| formula | symmetry | method | energy of mixing from GaSbO4 and AlSbO4 in the Pnc2 structure [meV/atom] |
|---|---|---|---|
| AlGa3Sb4O16 | C2 | DFT (r2SCAN) | 1.458 |